{"compound": "Sc3Ru2Ir", "space_group": "P-3m1", "system": "(10-10) surface, 7.8 Å film", "method": "r²SCAN+SOC", "density of states within about 0.2 eV of the Fermi level [states/eV per atom]": 0.597}
{"compound": "Fe15GaAl4", "space_group": "P4/mmm", "method": "DFT-PBEsol", "elastic constant C13 [GPa]": 171.8, "elastic constant C33 [GPa]": 199.6, "elastic constant C44 [GPa]": 140.9, "largest spin moment on one atom [μB]": 2.329, "Poisson's ratio (Hill average)": 0.351}
{"compound": "Cs2LaBiSe4", "space_group": "P2/m", "system": "Zn-on-Bi substitution (ZnBi), 1 out of 4", "method": "RS-DDH", "remark": "doubtful: the k-mesh, or the interpolation on it, may be too coarse", "theoretical widest gap near the Fermi level [eV]": 2.497, "theoretical gap between filled and empty levels [eV]": 0.051}
{"compound": "vacancy-ordered double perovskite potassium hexachlorotitanate", "system": "neutral Cl vacancy (VCl), pure-element reservoirs, 36-atom supercell", "method": "DFT-r2SCAN", "formation energy [eV]": 2.2}
{"compound": "Mg2Zn5O7", "space_group": "Cm", "system": "neutral O vacancy (VO) (site 4 of 7), supercell of 28 atoms", "method": "DFT (LDA)", "theoretical widest gap near the Fermi level [eV]": 1.731, "theoretical gap between filled and empty levels [eV]": 1.731}
{"compound": "HfMoN2", "space_group": "Pnma", "system": "(1 0 0) facet, thickness t = 13.6 Å", "method": "DFT-r2SCAN", "surface energy [J/m2]": 3.2}
{"compound": "MgTiN2", "space_group": "R-3m", "method": "r²SCAN+D3(BJ)-ATM", "formation energy [eV/atom]": -1.6}
{"compound": "MnAsSe", "space_group": "P21/c", "system": "(0 0 1) facet, thickness t = 5.3 Å", "method": "HISS", "theoretical band gap [eV]": 0.0}
{"compound": "Pd4Cu", "space_group": "I4/mmm", "system": "(1 1 0) facet, thickness t = 5.8 Å", "method": "DFT-PBEsol", "remark": "doubtful", "density of states within about 0.2 eV of the Fermi level [states/eV per atom]": 1.798}
{"compound": "DyTl3", "space_group": "Pm-3m", "system": "Cd-on-Tl substitution (CdTl), 1 out of 24", "method": "DFT-PBEsol", "remark": "doubtful", "density of states within about 0.4 eV of the Fermi level [states/eV per atom]": 1.515, "spin polarisation near the Fermi level [%]": -71.71}
{"compound": "TiPt4S10", "space_group": "P-3m1", "system": "neutral Pt vacancy (VPt) (site 2 of 2), pure-element reservoirs, 45-atom supercell", "method": "HSE06+D3(BJ)", "remark": "doubtful: it includes the strain energy of another functional's geometry", "formation energy [eV]": 6.2}
{"compound": "CoPtCu4", "space_group": "P-3m1", "system": "(11-20) facet, thickness t = 7.8 Å", "method": "DFT-PBEsol", "magnetic moment [μB/atom]": 0.3}
{"compound": "chromium nitride (CrN)", "space_group": "I4/mmm", "system": "Ni-on-Cr substitution (NiCr), 1 out of 16", "method": "HISS", "density of states within about 0.4 eV of the Fermi level [states/eV per atom]": 0.077, "spin polarisation near the Fermi level [%]": -18.20, "net spin moment of the cell [μB]": 1.986, "largest spin moment on one atom [μB]": 2.623}
{"compound": "CaPtAl", "space_group": "Pbcm", "method": "DFT-PBEsol", "formation energy [eV/atom]": -0.9}
{"compound": "LaCoGe", "space_group": "P4/nmm", "system": "neutral Ge vacancy (VGe), pure-element reservoirs, 24-atom supercell", "method": "DFT-PBEsol", "formation energy [eV]": 3.5}
{"compound": "Sr2MgAu", "space_group": "P4/mmm", "system": "(1 1 0) facet, thickness t = 10.8 Å", "method": "r²SCAN+SOC", "density of states within about 0.2 eV of the Fermi level [states/eV per atom]": 0.766}